DFT results

When Y4IrZn3 intermetallic (P4/mmm) is calculated with DFT (r2SCAN) (remark: metallic, and in good metals electrons carry most of the heat), the bulk/shear modulus ratio is 1.99, the P-wave velocity VP is 4.29 km/s, the shear sound velocity is 2.35 km/s, the Debye velocity is 2.62 km/s, the ΘD is 279 K and the κ_min is 0.64 W m-1 K-1.

When the 119Sn Mössbauer spectrum of Ti4SnN2Se (P-6m2) is calculated with DFT (r2SCAN), the δIS (Sn, rel. to CaSnO3 or SnO2) is 2.05 mm/s, the ΔEQ(Sn) is 2.36 mm/s, the principal EFG component Vzz at the Sn site is -28.5 ×10²¹ V/m² and the asymmetry parameter η of the Sn EFG tensor is 0.00.

We ran DFT (r2SCAN) on ScZrNiPt intermetallic (F-43m) and found that its heat of formation is -0.78 eV per atom.

We ran r2SCAN+U on manganic sulfate (Mn2(SO4)3) (P2_1/c) and found that its mh* (18° from a*) is 2.6 m_0, its hole eff. mass (18° from c) is 4.9 m_0 and its hole effective mass along the b axis is 11 m_0.